formula  symmetry  case  theory  remark  result
LuTaO4  P-4m2  -  SevenNet-l3i5+D3(BJ) (machine-learned potential)  without LO-TO splitting  highest zone-center phonon 696 cm-1
SrHfBi2Sb2  Aem2, #39  +3% biaxial strain in the (100) plane  DFT (PBEsol)  doubtful  energy relative to the unstrained cell 16.40 meV/atom
Mg2GeSiN4  Pc, #7  -0.75% uniaxial strain along [001]  DFT (PBE)  -  energy relative to the unstrained cell 0.469 meV/atom; uniaxial stress, positive in tension -1.648 GPa
Ir2PdNiSi4  Pm, #6  -  DFT (PBE)  -  lattice constant a 5.372 Å; lattice constant b 3.498 Å; lattice constant c 6.069 Å; density 9.639 g/cm³; mean distance to the nearest neighbour 2.392 Å; β of the conventional cell 90.43 °